Computed values

Crystal, System, Method, Remark, Thermodynamic threshold energy at 0 K [eV]
gas-phase dissociative ionization e⁻ + HfMeF2 → HfMeF⁺ + F + 2 e⁻, -, r²SCAN-D4//ωB97X-D3(BJ), not checked against measurements, 13.78
gas-phase dissociative electron attachment e⁻ + TMCTS → C3H13O4Si4 (SMILES C[SiH]1O[SiH]O[SiH](C)O[SiH](C)O1) + CH3⁻, "parent molecule: 2,4,6,8-tetramethylcyclotetrasiloxane", B2GP-PLYP-D3(BJ)//ωB97X-D3(BJ), not checked against measurements, 4.01
gas-phase dissociative electron attachment e⁻ + Ta(NtBu)(NEt2) → Ta(NEt2)⁻ + NtBu, -, B2GP-PLYP-D3(BJ)//ωB97X-D3(BJ), not checked against measurements, 6.24
the gas-phase dissociative ionization e⁻ + SiMeBr2 → SiBr2 + CH3⁺ + 2 e⁻, -, PBE0-D3(BJ)//ωB97X-D3(BJ), not checked against measurements, 12.17
the gas-phase dissociative ionization e⁻ + SnCl2(AsH3) → SnCl(AsH3) + Cl⁺ + 2 e⁻, -, CCSD(T)//ωB97X-D3(BJ), not checked against measurements, 16.85
electron-induced dipolar dissociation of gaseous CoOBr2 into Br⁻ and rearranged CoOBr⁺, -, r²SCAN-D4//ωB97X-D3(BJ), not checked against measurements, 9.26
gas-phase dissociative ionization e⁻ + TiCp(OMe) → TiCp⁺ + OCH3 + 2 e⁻, -, r²SCAN-D4//ωB97X-D3(BJ), not checked against measurements, 10.45
the gas-phase dissociative ionization e⁻ + CF3CN → CF3 + CN⁺ + 2 e⁻, parent molecule: trifluoroacetonitrile, ωB97M-V//ωB97X-D3(BJ), -, 18.95